Computed values

Ca1 O6 Pb1 Sn2 (space group No. 25) by PET-MAD-S 1.6 (machine-learned potential) → volume 13 Å³ per atom